DFT results

Compound & Symmetry & Case & Theory & Remark & Surface energy γ [J/m2] & measured \\
\hline
Ru-Ni-Al compound RuNiAl2 & P4/mmm, no. 123 & (110) face, 8.4 Å slab & DFT (r2SCAN) & - & 2.14 & - \\
gallium vanadium carbide GaVC2 & P6_3mc, no. 186 & (11-20) face, 6.6 Å slab & DFT-PBEsol & - & 1.97 & - \\
(110) Pt2Mo-type Ni2V surface & Immm, no. 71 & 10.2 Å slab & PET-OMat-S (machine-learned potential) & - & 2.33 & - \\
WTiSi2 & Imm2 & (100) surface, 7.7 Å film & DFT-PBEsol & - & 2.40 & - \\
(100) D023-Ga3Zr surface & - & 8.0 Å slab & PET-MAD-S 1.6 (machine-learned potential) & - & 1.37 & - \\
Nb2RuPt & P4/mmm & (110) surface, 6.0 Å film & PET-OMat-S (machine-learned potential) & - & 2.16 & - \\
cobalt nickel arsenide CoNiAs2 & P-3m1, no. 164 & (11-20) face, 5.4 Å slab & DFT-PBEsol & doubtful: it includes the strain energy of another functional's geometry & 1.38 & - \\
monoclinic KO3Cl & P21/m & (010) surface, 5.6 Å film & revTPSS & doubtful: it includes the strain energy of another functional's geometry & 0.14 & - \\
aluminum (Al) & R-3m, no. 166 & (10-11) face, 5.8 Å slab & DFT-PBEsol & - & 0.76 & Al (Fm-3m): mean surface energy = 1.14 J/m² (in ultra high vacuum or helium) \\
(0001) hexagonal close-packed zinc surface & - & 9.9 Å slab & MACE-MPA-0 (machine-learned potential) & - & 0.32 & surface energy = 0.4 J/m² (single crystal, (0001) face, 298 K, approximate value, cleavage) \\
zirconium nitride Zr2N & P4_2/mnm, no. 136 & (001) face, 6.6 Å slab & DFT (LDA) & doubtful: it includes the strain energy of another functional's geometry & 2.56 & - \\
tantalum niobium nitride Ta2NbN3 & Ima2, no. 46 & (010) face, 13.4 Å slab & DFT (LDA) & - & 3.71 & - \\
SnSi2CGe2 & Imm2 & (010) surface, 5.8 Å film & PBEsol+D3(BJ) & doubtful: it includes the strain energy of another functional's geometry & 1.28 & - \\
Ag-Ni-Sn compound AgNiSn2 & P-3m1, no. 164 & (10-10) face, 7.2 Å slab & DFT-PBE & - & 0.80 & - \\
Li-Ag-Ga compound LiAg2Ga & Fm-3m, no. 225 & (110) face, 9.0 Å slab & DFT-PBE & - & 0.72 & - \\
MoCo2B4 & Immm & (001) surface, 12.4 Å film & PET-OMat-S (machine-learned potential) & - & 2.28 & - \\
indium nitride (InN) & - & (10-10) face, 6.1 Å slab & DFT-PBE & doubtful: it includes the strain energy of another functional's geometry & 1.21 & - \\
(100) PbFCl-type barium hydride chloride surface & - & 10.9 Å slab & DFT-PBE & doubtful: it includes the strain energy of another functional's geometry & 0.42 & - \\
Rh3Co2Al5 & C2/m & (100) surface, 18.0 Å film & DFT (r2SCAN) & doubtful: it includes the strain energy of another functional's geometry & 2.41 & - \\
lead zinc sulfide PbZnS2 & Cm, no. 8 & (010) face, 3.7 Å slab & PET-OMAD-S (machine-learned potential) & - & 0.09 & - \\
ruthenium niobium oxide RuNbO4 & Cmmm, no. 65 & (100) face, 9.7 Å slab & DFT-PBE & doubtful: it includes the strain energy of another functional's geometry & 1.04 & - \\
platinum nickel germanide PtNiGe2 & Pmc2_1, no. 26 & (010) face, 17.9 Å slab & DFT-PBE & doubtful: it includes the strain energy of another functional's geometry & 1.59 & - \\
platinum gallium antimonide Pt2GaSb & Pmn2_1, no. 31 & (100) face, 3.8 Å slab & WC & doubtful: it includes the strain energy of another functional's geometry & 1.09 & - \\
(11-20) AgAsIIn surface & R3m, no. 160 & 4.3 Å slab & PET-OMat-S+D3(BJ) (machine-learned potential) & - & 0.37 & - \\
iron tetraboride (FeB4) & Pnnm, no. 58 & (010) face, 10.5 Å slab & WC & doubtful: it includes the strain energy of another functional's geometry & 3.80 & - \\
C54 TiGe2 & Fddd & (001) surface, 6.6 Å film & DFT-PBEsol & - & 1.78 & - \\
Nb-Mo compound NbMo & Cmmm, no. 65 & (010) face, 18.2 Å slab & DFT (LDA) & doubtful: it includes the strain energy of another functional's geometry & 2.80 & - \\
Pd-Ni-Al-Bi compound PdNiAlBi & Pmn2_1, no. 31 & (100) face, 12.5 Å slab & DFT-PBE & - & 0.93 & - \\
GeSiO4 & C2 & (001) surface, 19.0 Å film & RPBE & doubtful: it includes the strain energy of another functional's geometry & 1.07 & - \\
(001) ordered Hf0.25Zr0.75O2 surface & Immm, no. 71 & 10.4 Å slab & DFT-PBE & - & 1.01 & - \\
(110) γ-copper(I) iodide surface & - & 6.3 Å slab & DFT-PBEsol & - & 0.12 & - \\
MgSiN2 & P3m1 & (11-20) surface, 10.8 Å film & DFT (LDA) & doubtful: it includes the strain energy of another functional's geometry & 1.09 & - \\